Computed values

bare Rh(111), surface Rh atom (bonded to 9 Rh, and to Cl of the adsorbate; level with the adsorbate-free surface's top heavy atom; one of 5 alike) beside reacted SiMeCl3 (split into CH3Cl2Si (on Rh) and Cl (on Rh)), coverage 1.01 per nm²
functional: PBEsol ΔSCF on r2SCAN+rVV10 geometries
remark: its lab check passed, but had no case like this; other products may be lower
Rh 3d5/2 BE (vs. EF, one-point calibration to experiment): 306.86 eV
Rh 3d5/2 CLS relative to the substrate component: -0.35 eV